Computed values

ordered Sr0.25Ca0.75O2 (space group P2, No. 3)
functional: GGA-PBEsol
volume: 13.0 Å³ per atom